DFT results

| Compound | System | Method | Remark | Greatest recoil energy of any of the slab's Si atoms [eV] | Greatest recoil energy of any of the slab's N atoms [eV] | Greatest recoil energy of any of the slab's H atoms [eV] |
|---|---|---|---|---|---|---|
| NH2- and NH-terminated a-Si3N4 (rearranged structure) | one impact of a neutral 25 eV Ar atom, incident along the normal, aimed at a point 0.1 Å from the middle of the widest gap between the top atoms, on a line that passes 1.87 Å from H 2.1 Å below the top and 0.54 Å from N 3.1 Å below the top, slab at 0 K | r2SCAN molecular dynamics | the total energy wasn't well conserved; one trajectory, not a mean; a learned potential made the glass | 1.03 | 8.56 | 1.45 |